Calculations on orthorhombic C2H2F3NO [P2_12_12_1] with r2SCAN+rVV10 yield a N 2p PDOS per atom integrated over occupied states of 3.6, a centre of gravity of the occupied N 2p states with respect to the top of the valence band of -4.71 eV, a F 2p PDOS per atom integrated over occupied states of 5.2 and a centre of gravity of the occupied F 2p states with respect to the top of the valence band of -5.25 eV. With r2SCAN, we obtain for trigonal Fr3KCd2F9 [P-3m1] a K 3p PDOS per atom integrated over occupied states of 6.0, an occupied K 3p band center relative to the Fermi level of -9.85 eV, a Cd 4d PDOS per atom integrated over occupied states of 9.8, an occupied Cd 4d band center relative to the Fermi level of -5.50 eV, a F 2p PDOS per atom integrated over occupied states of 5.7 and an occupied F 2p band center relative to the Fermi level of -1.49 eV.